First-principles data

formula & space group & system & functional & remark & result \\
\hline
Cl on O's site in amorphous InGaZnO4 & - & - & HSE06 (relaxed in HSE06) & a learned potential made the glass; not checked against measurements & standard deviation across sites of the reaction energy ΔE for V_O (q = 0) + ½Cl$_2$ → filled vacancy (q = +1) at E$_F$ = E$_{CBM}$ 0.56 eV; standard deviation across sites of the reaction energy ΔE for V_O (q = +2) + ½Cl$_2$ → filled vacancy (q = +1) at E$_F$ = E$_{CBM}$ 0.55 eV \\
the aqueous cleavage of the Si-Si bond of Si(SiH3)F2-SiH3 (a cluster model of silicon) by F⁻ & - & 3 further explicit waters, etchant at 1 mol/L, associative path & ωB97M-V/C-PCM//B3LYP-D4 & this method missed its lab check; the change with temperature is unreliable & decadic logarithm of the Eyring–Polanyi rate per bond in s⁻¹ at 80 °C with etchant at 1 mol dm⁻³ 4.6 \\
Si$_{40}$C$_{44}$H$_{60}$ model of a-SiC:H at 42 at% H & - & reaction Si-H + H2O → Si-OH + H2 of one molecule with one Si-H bond, at one 1.49 Å bond picked for a low transition state, with the attacked Si bonded to H at 1.49, C at 1.86, C at 1.90 and C at 1.92 Å, and the leaving H to 1 Si & transition-state theory on r2SCAN+rVV10 & not checked against measurements; the glass is a bond-switching model; may be several orders of magnitude too high; no tunnelling or back reaction & log10 of the rate constant in s⁻¹ from the pre-reaction complex at 25 °C -14.2; lg r at 25 °C (reaction frequency r per bond in s⁻¹, gas uptake equilibrated at 1 bar) -14.4 \\
RhAl & Pm-3m & V_Al–N complex, N next to 4 Al and 1 Rh, one Rh atom moved from its own site to a site of Al & DFT (r2SCAN) & - & net Bader charge of nitrogen -2.15 e; QTAIM atomic basin volume of N 12.9 Å³ \\
an isolated pair of neutral Xe and Os atoms & - & lowest electronic state found, spin-unrestricted & scalar-relativistic MP2 & unlike r2SCAN's & net unpaired electron count at an internuclear distance of 1.2 Å 0.00 \\
gaseous Mo(CH3O)(OH)Cl3 & - & - & ωB97X-D3(BJ) & - & electric dipole moment 4.31 D \\
amorphous GaZnO_x (Ga/Zn = 1/5) & - & Zn atom (neighbours O at 1.86, 1.88 and 1.92 Å; nearest metal Ga at 2.72 Å; 2.29 Å from the defect) at an O vacancy (charge +1; the missing O was bonded to 1 Ga and 3 Zn; nearest metals Ga at 1.8 Å, Zn at 2.3 Å, Zn at 2.3 Å, Zn at 2.4 Å and Zn at 3.5 Å) & LAK on r2SCAN geometries & a learned potential made the glass; this form is never the stable one in HSE06 & spin-up minus spin-down s-electron count in the atomic PAW sphere -0.002 electrons; p spin population ρ$_p$ inside the atom's PAW sphere 0.005 electrons; on-site d spin population (PAW sphere) 0.012 electrons \\
bare a-Al$_2$O$_3$ & - & top Al atom (originally bonded to 3 O) carrying 1 acac (the surface has 1 H on its O atoms), 1.11 nm² cell & r2SCAN+rVV10 & one patch of a glass that a learned potential made & Bader charge q of the aluminum atom 2.59 e; total net charge on the ligands (Bader) -0.87 e; outward displacement of the Al atom 0.40 Å; minimum Al-surface bond length 1.71 Å; number of bonds anchoring the aluminum atom to the surface that remain 3 \\
Ir & Fm-3m & jump of one solute Al atom into a neighboring Ir vacancy, 2.72 Å jump with fractional vector 0, 0.5, 0.5 & RPBE + a wind-force scattering model & the same calculation in r2SCAN missed its lab check; its sign is often wrong in transition metals & electron-wind coefficient K = Z*$_{wind}$ ρ for current along the jump (negative for a push along the electron flow) 49 μΩ·cm \\
amorphous SiO$_2$ with 4.1 OH/nm² & - & RuO4 adsorbed on a full inhibitor layer of butyltrihydroxysilane (bound by Si(nBu)(OH)3 + H* → SiC4H11O2* + H2O; 2.8 per nm²), 1.45 nm² cell, gas at 10 Pa & transition-state theory on rev-vdW-DF2//r2SCAN+rVV10 & not checked against measurements; one patch of a glass that a learned potential made; the slab has a lower form; with estimated vibrations & log10(equilibrium coverage) of the molecularly adsorbed species at 250 °C, as a fraction of sites and with reactions neglected -9.1 \\
free-standing HfO$_2$ slab (parent phase: monoclinic P21/c, orientation: (110), cation layers: 8) & - & at -1.5% biaxial strain, bare & PBEsol on r2SCAN+rVV10 geometries & not checked against measurements & surface energy γ (mean of both faces, relative to the equally strained crystal) 1.6 J m-2; energy above the unstrained bulk P21/c phase 476.5 meV per cation; total energy of the uncleaved crystal at matching strain relative to that of undeformed monoclinic bulk (space group P21/c) 19.5 meV per cation; absolute vacuum-level difference between the two surfaces 0.00 eV \\
non-crystalline Si$_4$O$_5$N$_2$ & - & reaction Si-O + HF → Si-F + H-O of one molecule with one Si-O bond, at one 1.61 Å bond picked as typical, with the attacked Si bonded to 2 O and 2 N, and the leaving O to 2 Si at an angle of 167° to the bond, in the product & r2SCAN+rVV10 & a learned potential made the glass & net atomic charge on the attacked Si (Bader) 3.19 e; Bader charge on the leaving O atom -1.51 e; net Bader charge on the reacting molecule's F -0.86 e; net Bader charge on the transferring H 0.67 e \\
Cu & Fm-3m & C_i-O_i defect pair, 108-site supercell & DFT (r2SCAN) & not checked against measurements & binding energy of the lowest-energy configuration found (positive = attractive) 0.117 eV \\
single Mo atom adsorbed on monolayer WSe$_2$ & - & - & r2SCAN+rVV10 & - & minimum adatom–Se distance at the TS of the lowest-barrier hop 2.85 Å; adatom z coordinate at the saddle point of the easiest hop, with the clean surface's topmost atom at z = 0 2.34 Å; QTAIM (Bader) charge at the saddle point of the lowest-barrier hop 0.29 e; adatom spin moment magnitude (Hirshfeld) at the lowest-barrier hopping saddle point 5.22 μ_B \\
amorphous In-Ga-Zn oxide (In:Ga:Zn = 1:3:6) & - & O atom (neighbours Ga at 1.83 Å (which has 4 O), Zn at 1.99 Å (4 O), Zn at 2.08 Å (5 O), Ga at 2.21 Å (5 O)), defect-free, quenched sample 2, 1 eV broadening, energy scale calibrated to ZnO's measured peak & r2SCAN with a full core hole & such values missed their lab check; a learned potential made the glass & onset energy of the oxygen K-edge NEXAFS spectrum at the 0.25 Mb level 532.55 eV; O K-edge XAS intensity-weighted average energy (IWAE, 528–548 eV) 538.51 eV; O K-edge XANES peak energy (peak 1 of 3) 534.9 eV; O K-edge absorption peak energy (2nd of 3 peaks) 541.0 eV; O K-edge absorption peak energy (3rd of 3 peaks) 543.7 eV \\
clean RuAl(110) & - & C atom (bonded to 3 H and Si; one of 4 alike) of intact adsorbed SiMe4, coverage 1.00 per nm² & r2SCAN ΔSCF on r2SCAN+rVV10 geometries & not checked against measurements & initial-state part of the C 1s shift (relative to C bonded to 3 H and Si in gaseous SiMe4, after adding the adsorbate-free surface's work function) 0.90 eV \\